First-principles data

At the HSE06 ΔSCF on r²SCAN+rVV10 geometries level, a Hf atom (in C8H21HfN2O; bonded to 2 N and O, and to 2 O of the surface) of the adsorbed product of the step O-Hf(NEt2)3* + H2O → O-Hf(NEt2)2(OH)* + HNEt2 (earlier: Hf(NEt2)4 binds at O-H and loses NEt2 as HNEt2) on hydroxylated m-HfO2(-111) slab with 2.3 singly coordinated and 2.3 bridge-bonded OH groups per nm² of surface (θ = 0.76 nm⁻²) (remark: not checked against measurements; the product may have lower forms; less sure for a transition metal in a compound) shows a core-level Hf 4f7/2 binding-energy shift (relative to Hf bonded to 4 N in gaseous Hf(NEt2)4) of 0.84 eV.